[LDA] SiH8 [I-4m2] (remark: without LO-TO splitting): top optical phonon = 4055 cm⁻¹
[TASK] vacancy-ordered double perovskite Rb2SeBr6 [Fm-3m]: calculated band gap = 2.64 eV
[PBEsol] orthorhombic LaTiO3 [Pnma], +2.25% [010]/[001] shear strain: density of states within about 0.4 eV of the Fermi level = 0.456 states/eV per atom, energy relative to the unstrained cell = 1.355 meV/atom, shear stress = 1.617 GPa
[CHGNet 0.3.0 (machine-learned potential)] Ba2La2ZnW2O12 [R-3] (remark: without LO-TO splitting): top optical phonon = 746 cm⁻¹
[rVV10] C8H9NSe [P-1], P = 1 GPa: calculated smallest direct gap = 1.835 eV
[HSE06] CsAuSe2 [P4/mbm], at 0.5 GPa: lattice constant a = 8.349 Å, lattice constant c = 3.744 Å, density = 6.207 g/cm³, mean distance to the nearest neighbour = 2.795 Å, shortest distance from Au to its first shell of neighbours = 2.481 Å, longest distance from Au to its first shell of neighbours = 2.481 Å
[HSE06+D3] C14H14N4O6 [P-1], +2.4% strain applied along the [010] axis: calculated smallest direct gap = 3.571 eV, energy relative to the unstrained cell = 0.139 meV/atom, uniaxial stress, positive in tension = 0.396 GPa
[r²SCAN+D3(BJ)] VOH3 [Aem2]: calculated band gap = 0.00 eV
[PBEsol] gaspéite (NiCO3), -1% strain applied along the [1-100] axis (remark: not the ground state; doubtful): hole mass (harmonic mean over directions) = 1.894 m_e
[MEAM (force field)] Fe-Co-Ni compound Fe3Co2Ni7 [C2], (001) biaxial strain, ε_∥ = +2%, ε_⊥ = 0: energy relative to the unstrained cell = 12.18 meV/atom, mean in-plane stress, positive in tension = 8.184 GPa
[vdW-DF] HfZr3Sb2P2 [P3m1]: density of states within about 0.2 eV of the Fermi level = 0.258 states/eV per atom
[r2SCAN] Gd3S2F4 [I4/mmm], +1.5% strain applied along the [001] axis: net moment = 2.29 μB per atom
[r²SCAN+D3(BJ)-ATM] Cu3Al2InSe6 [C2]: energy of formation = -0.56 eV per atom
[LAK] CrSn2O6 (chromium tin oxide) [P42/mnm]: volume = 11.4 Å³ per atom
[MACE-MPA-0 (machine-learned potential)] PdAu6Al [P4/mmm]: volume = 17.3 Å³ per atom
[HSE06] LaYTa2O8 (lanthanum yttrium tantalum oxide) [P2], +2.4% [010]/[001] shear strain: calculated smallest direct gap = 5.831 eV, energy relative to the unstrained cell = 1.424 meV/atom, shear stress = 1.478 GPa
[r2SCAN] K5CuBi2 [R-3m]: volume = 37.6 Å³ per atom
[PBEsol] Ba3As2Bi [P-62m]: lowest optical phonon at the zone centre (negative if imaginary) = 33.28 cm⁻¹
[r2SCAN] Pu-Sn compound PuSn3 [Pm-3m] (remark: not the ground state): net moment = 1.39 μB per atom
[r2SCAN] Sc3Ir2Cd3 [P-62m]: volume = 19.4 Å³ per atom
[r²SCAN0] RbCuF6 (rubidium copper fluoride) [R-3]: calculated smallest direct gap = 3.778 eV
[PBEsol] Sr2Se3 (strontium selenide) [P-1]: mean electron mass = 0.30 electron masses
[mBEEF] La2Mn4RhB4 (lanthanum manganese rhodium boride) [Fmmm] (remark: doubtful: it includes the strain energy of another functional's geometry): energy of formation = -0.26 eV per atom
[HSE06] CsIF [I4/mmm]: energy of formation = -1.88 eV per atom
[HSE06] Ca2AlNbO6 [Fm-3m], on the lattice of Sr2AlNbO6: calculated smallest direct gap = 4.532 eV, shear modulus (Hill average) = 98.97 GPa, Young's modulus (Hill average) = 245.6 GPa, elastic constant C11 = 275.7 GPa, elastic constant C12 = 98.92 GPa, elastic constant C44 = 106.7 GPa
[r2SCAN] FePdS2 (iron palladium sulfide) [P-6m2], [0001] axis strained by -3%, remaining dimensions unchanged: density of states within about 0.2 eV of the Fermi level = 0.510 states/eV per atom, mean Fermi velocity = 4.001 10⁵ m/s, spin polarisation near the Fermi level = 24.56 %, largest spin moment on one atom = 2.470 μB
[r²SCAN+rVV10] C12H14MnN4O14 [P-1], at 1 GPa: lattice constant a = 7.068 Å, lattice constant b = 7.660 Å, lattice constant c = 8.233 Å, density = 2.069 g/cm³, mean distance to the nearest neighbour = 1.163 Å, shortest distance from Mn to its first shell of neighbours = 2.011 Å
[r2SCAN] Sc2Ru4GaIn [P4/mmm]: energy of formation = -0.38 eV per atom
[PBEsol] Ca-Nb-Au compound Ca3NbAu4 [P4/mmm]: density = 9.819 g/cm³, mean distance to the nearest neighbour = 2.978 Å, lattice constant a = 3.408 Å, lattice constant c = 14.58 Å, mean distance from the Ca site to its 12 nearest neighbours = 3.193 Å
[EAM (force field)] Pt-Ni compound Pt7Ni [Fm-3m]: volume = 14.5 Å³ per atom
[DD-RSH-CAM] Mg2TiSiN4 [Pmn21], +1.5% (001) biaxial strain: calculated smallest direct gap = 5.042 eV
[PET-OMat-S (machine-learned potential)] V-Al compound VAl12 [Im-3]: volume = 16.7 Å³ per atom